Computed values

Compound, Space group, System, Functional, Remark, Result
bare Mo(110) surface, -, "surface Mo atom (bonded to H and 10 Mo; level with the adsorbate-free surface's top heavy atom; one of 2 alike) beside reacted SiH2(NEt2)2 (split into C8H21N2Si (on Mo) and H (on Mo)), adsorbed at an areal density of 0.65/nm²", PBEsol ΔSCF on r²SCAN+rVV10 geometries, "its lab check passed, but had no case like this; other products may be lower", "Mo 3d5/2 core-level binding energy (CLBE, Fermi-level reference, aligned to one measured peak) 227.66 eV; Mo 3d5/2 CLS relative to the substrate component -0.24 eV"
monoclinic HfO2, #14, "hydrogen interstitial complexed with tungsten at the hafnium position, spin magnetic moments of 1 and 2 μB in charge states +2 and +1, respectively, metastable in charge state +1", DD-r²SCAN, the pair isn't bound at some charges, (1+/2+) charge transition level above the VBM 3.58 eV; (1+/2+) charge transition level below the CBM 3.00 eV
wurtzite Al0.86B0.14N(0001) sandwiched between short-circuited N-terminated MoN(0001) electrodes, -, "8 cation layers thick, ordered alloy with zigzag minority-cation chains, NiAs-type MoN strained to match the film, abrupt interfaces, single domain", r²SCAN+rVV10, this method missed its lab check; the electrode is strained by up to 6.4%; an electrode reconstructed; sensitive to spin; includes any change in the interface's bonding, ΔΦB for electrons (P away from electrode − P toward electrode) 1.52 eV; λ_eff 0.052 Å
SiH2I2 adsorbed on Si-terminated MnP-type RhSi(011) (axes b < a < c) precovered with 4.4 CH2CHCH2 per nm², -, surface cell area 1.58 nm², rev-vdW-DF2, -, net atoms-in-molecules (AIM) charge of the adsorbate 0.04 e; Δφ on adsorption -0.05 eV; wavenumber of the stiffest harmonic adsorbate mode 2196 cm⁻¹
vitreous Ta2O5, -, "reaction Ta-O + HBr → Ta-Br + H-O of one molecule with one Ta-O bond, at one 1.9 Å bond picked for a low transition state and for a low product, with the attacked Ta bonded to 5 O, and the leaving O to 2 Ta at an angle of 147° to the bond, before the molecule comes", r²SCAN+rVV10, a learned potential made the glass, Bader charge on Ta at the site of attack 2.93 e; partial charge (Bader) on the leaving O -1.17 e
one Si atom on free-standing pristine monolayer h-BN, -, at the transition state for passing through, r²SCAN+rVV10, bonds of the sheet break open, substrate deformation energy 12.77 eV; total m_spin 0.00 μ_B
TiSi, Pnma, "Sb migration by the vacancy mechanism, on Si's site, paired with a vacancy of Si, axes b < c < a", DFT (r2SCAN), -, "net atomic charge of Sb from Bader analysis, lowest-energy state -1.28 e; magnetic moment of Sb in the lowest-energy state 0.02 μ_B; relaxation volume in the lowest-energy state 5.6 Å3; nearest antimony-silicon separation in the lowest-energy state 2.59 Å; nearest antimony-titanium separation in the lowest-energy state 2.62 Å"
NbSi2, #180, "vacancy-mediated migration of manganese, substituting for Nb, as a complex with a vacant Nb site", RPBE on r²SCAN geometries, not checked against measurements; an upper bound; a lower path may be missing; activation energies built on it missed their lab check, "3D migration barrier 4.61 eV; peak energy of the highest impurity–vacancy exchange step, measured from the most strongly bound impurity–vacancy pair 4.10 eV"